Calculated properties

rhombohedral Ge4TeSe3 (space group R-3m) / rVV10 / modulus of rigidity (Hill average) 17.53 GPa / polycrystalline Young's modulus (Hill) 43.75 GPa / elastic stiffness c11 88.06 GPa / elastic stiffness c12 25.95 GPa / elastic stiffness c13 14.49 GPa / elastic stiffness c33 25.41 GPa
trigonal Zr6IrSb2 (space group P31m) / r²SCAN+SOC / electronic density of states near the Fermi level (within about 0.4 eV) 0.736 states/eV per atom